ZnCrF5 (P21/c); r2SCAN+U; absolute value of eQV_zz/h at the chromium nucleus: 9.90 MHz; highest pure quadrupole resonance frequency of chromium: 5.03 MHz
Cs₃NaBe₂Cl₈ (P3̄m1); r2SCAN+rVV10; absolute value of eQV_zz/h at the beryllium nucleus: 0.295 MHz; highest pure quadrupole resonance frequency of beryllium: 0.147 MHz
Y2CoSb (P21/m); r2SCAN meta-GGA; absolute value of eQV_zz/h at the antimony nucleus: 26.3 MHz; highest pure quadrupole resonance frequency of antimony: 7.79 MHz
SrCa2Ag (P4/mmm); r2SCAN meta-GGA; absolute value of eQV_zz/h at the calcium nucleus: 0.229 MHz; highest pure quadrupole resonance frequency of calcium: 0.049 MHz; electric field gradient Vzz at Ag: 0.53 ×10²¹ V/m²; ηQ(Ag): 0.00
ScCu₂Zn (P6₃/mmc); r2SCAN meta-GGA; absolute value of eQV_zz/h at the copper nucleus: 2.67 MHz; highest pure quadrupole resonance frequency of copper: 1.33 MHz; electric field gradient Vzz at Zn: 8.79 ×10²¹ V/m²; ηQ(Zn): 0.00; absolute value of eQV_zz/h at the zinc nucleus: 25.9 MHz; highest pure quadrupole resonance frequency of zinc: 7.78 MHz
Ba₂TbNbO₆ (I4/m); r2SCAN meta-GGA; absolute value of eQV_zz/h at the niobium nucleus: 1.53 MHz; highest pure quadrupole resonance frequency of niobium: 0.255 MHz
K₂CuMnCl₅ (Cmc2₁); r2SCAN+U+rVV10; absolute value of eQV_zz/h at the manganese nucleus: 18.7 MHz; highest pure quadrupole resonance frequency of manganese: 5.04 MHz
Ti₆InC (R3̄); r2SCAN meta-GGA; absolute value of eQV_zz/h at the indium nucleus: 54.2 MHz; highest pure quadrupole resonance frequency of indium: 9.03 MHz; electric field gradient Vzz at C: 0.23 ×10²¹ V/m²; ηQ(C): 0.00
BaCa₂ZnS₄ (Cmcm); r2SCAN meta-GGA; absolute value of eQV_zz/h at the calcium nucleus: 1.30 MHz; highest pure quadrupole resonance frequency of calcium: 0.279 MHz; electric field gradient Vzz at Zn: -2.35 ×10²¹ V/m²; ηQ(Zn): 0.33; absolute value of eQV_zz/h at the zinc nucleus: 6.93 MHz; highest pure quadrupole resonance frequency of zinc: 2.04 MHz
Co₂Pd (I4/mmm); r2SCAN meta-GGA; absolute value of eQV_zz/h at the palladium nucleus: 37.3 MHz; highest pure quadrupole resonance frequency of palladium: 11.2 MHz
CsKCd₂As₂ (P4mm); r2SCAN+rVV10; absolute value of eQV_zz/h at the potassium nucleus: 2.55 MHz; highest pure quadrupole resonance frequency of potassium: 1.28 MHz; electric field gradient Vzz at Cd: 0.95 ×10²¹ V/m²; ηQ(Cd): 0.88
RbCuH₂F₈ (C2/m); r2SCAN meta-GGA; absolute value of eQV_zz/h at the copper nucleus: 5.71 MHz; highest pure quadrupole resonance frequency of copper: 3.03 MHz; electric field gradient Vzz at H: 3.45 ×10²¹ V/m²; ηQ(H): 0.01; absolute value of eQV_zz/h at the hydrogen nucleus: 0.239 MHz; highest pure quadrupole resonance frequency of hydrogen: 0.179 MHz